Simulation summary

Calculations on Cr-for-Hf substitution at the (010)-plane 180° ferroelectric domain wall in o-phase (Pca2_1) Hf0.5Zr0.5O2 (tetragonal distortion in antiphase across a Pbca-like boundary, polar layers not offset, cation planes alternating along the c axis, net charge -1, defect at nonpolar parent coordinates (0, 0, 0), 53 Å² of boundary per defect, boundary motion with O traversing the cation plane) with HSE06 on r2SCAN+rVV10 geometries (remark: not checked against measurements; uncorrected for its images' field, which can attract the wall) yield a domain-wall step barrier through the defect, easier direction of 0.753 eV, an energy barrier for the DW to step through the point defect, hard direction of motion of 0.908 eV, a highest overall energy barrier for domain-wall motion past the defect in the easier direction of 1.015 eV and an overall activation energy for the domain wall to cross the defect, harder direction of 1.028 eV.

Calculations on an Y_Hf–V_O pair at the 180° domain wall lying in the (110) plane of the polar o-phase (Pca2₁) of Hf0.5Zr0.5O2 (tetragonal pattern reversed, polar layers in register, cations ordered in planes alternating along c, charge +1, defect at (0, 0, 0) and (0.25, -0.25, 0.25) of the non-polar parent cell, 3-fold O site, one defect per 74 Å² of wall, wall moving with O crossing the cation plane) with HSE06 on r2SCAN+rVV10 geometries (remark: not checked against measurements; depends on the cell's width; a lower path may be missing; an upper bound; uncorrected for its images' field, which can attract the wall) yield a domain-wall step barrier through the defect, easier direction of 0.230 eV, an energy barrier for the DW to step through the point defect, hard direction of motion of 1.238 eV, a highest overall energy barrier for domain-wall motion past the defect in the easier direction of 1.378 eV and an overall activation energy for the domain wall to cross the defect, harder direction of 1.378 eV.

Calculations on an O vacancy at the 180° domain wall on (010) in polar orthorhombic (Pca2₁) HfO2 (defect of charge +1 at the 3-coordinated O site (0.25, 0.75, 0.25) in paraelectric parent coordinates, one per 53 Å² of wall, tetragonal pattern unreversed, polar layers unshifted, oxygen staying within its cation tetrahedron as the wall advances) with LDA on r2SCAN+rVV10 geometries (remark: not checked against measurements; a lower form on the path isn't counted; uncorrected for its images' field, which can attract the wall; may be far too low, as this method favours a form midway through the step) yield a domain-wall step barrier through the defect, easier direction of 0.007 eV and an energy barrier for the DW to step through the point defect, hard direction of motion of 0.008 eV.

With LDA on r2SCAN+rVV10 geometries, we obtain for Sc dopant on the Ti sublattice at the (100)-plane 180° domain wall in tetragonal BaTiO3 (strained to match SrTiO3 in a and b, defect carrying charge -1 at (0.5, 0.5, 0.5) in units of the non-polar parent's lattice vectors, sheet density of one defect per 65 Å² of wall, wall translated with a flat profile) (remark: not checked against measurements; uncorrected for its images' field, which can attract the wall; may not be converged with the cell's length) a domain-wall step barrier through the defect, easier direction of 0.186 eV, an energy barrier for the DW to step through the point defect, hard direction of motion of 0.186 eV, a highest overall energy barrier for domain-wall motion past the defect in the easier direction of 0.409 eV and an overall activation energy for the domain wall to cross the defect, harder direction of 0.410 eV.

Calculations on wurtzite GaN with Mg replacing Ga at the 180° domain wall on (11-20) (armchair inversion domain wall, charge state q = -1, areal defect density 1/(114 Å²), flat-wall motion) with r2SCAN on r2SCAN+rVV10 geometries (remark: not checked against measurements; uncorrected for its images' field, which can attract the wall) yield a domain-wall step barrier through the defect, easier direction of 2.185 eV, an energy barrier for the DW to step through the point defect, hard direction of motion of 2.185 eV, a highest overall energy barrier for domain-wall motion past the defect in the easier direction of 2.298 eV and an overall activation energy for the domain wall to cross the defect, harder direction of 2.298 eV.

With r2SCAN on r2SCAN+rVV10 geometries, we obtain for N in place of O at the 180° domain wall on (010) in polar orthorhombic (Pca21) ZrO2 (with the tetragonal pattern kept and the polar layers in register, charge -1, defect at (0.25, 0.25, 0.25) of the non-polar parent's cell, 4-fold O site, one defect per 54 Å² of wall, wall moving with oxygen staying in its cation tetrahedron) (remark: not checked against measurements; uncorrected for its images' field, which can attract the wall) a domain-wall step barrier through the defect, easier direction of 0.246 eV, an energy barrier for the DW to step through the point defect, hard direction of motion of 0.247 eV, a highest overall energy barrier for domain-wall motion past the defect in the easier direction of 0.279 eV and an overall activation energy for the domain wall to cross the defect, harder direction of 0.280 eV.